the Fe-Co-Ni-Al compound FeCoNiAl (space group P4mm) was studied in PET-OMat-S (machine-learned potential), where its K<sub>0</sub> equals 160 GPa.

Within PET-OMAD-S (machine-learned potential), the La-Mg-In compound LaMg<sub>2</sub>In<sub>9</sub> (space group P-3m1) is found to have a K<sub>0</sub> of 43 GPa.

Bi1 Sb3 Se2 Te4 (space group Pm) was studied in PET-OMAD-S+D3(BJ) (machine-learned potential), where its K<sub>0</sub> equals 47 GPa.

Within PET-MAD-S 1.6 (machine-learned potential), potassium gold silicide (K<sub>3</sub>AuSi<sub>4</sub>) (space group Pmmn) is found to have a K<sub>0</sub> of 24 GPa.

C2 Si1 Ta1 (space group P6<sub>3</sub>mc) was studied in PET-MAD-S 1.6 (machine-learned potential), where its K<sub>0</sub> equals 207 GPa.

Within DFT-r2SCAN, cubic CsNbO<sub>3</sub> is found to have a K<sub>0</sub> of 182 GPa.

Within DFT-PBEsol, β′-MgAg is found to have a K<sub>0</sub> of 73 GPa. Experimentally, MgAg (Pm-3m) has a bulk modulus of 68.6 GPa (beta', single crystal, 77 K, from single-crystal elastic constants).

Br1 F3 Na4 (space group Pm-3m) was studied in vdW-DF-cx, where its K<sub>0</sub> equals 29 GPa.